DFT (PBE) run on In₅AlP₆ [Pm], +1% isotropic strain within the (001) plane finished: volume = 25.8 Å³/atom
DFT (PBEsol) run on ordered Mo₀.₅W₀.₅Te₂, freestanding sheet finished: electron affinity = 3.67 eV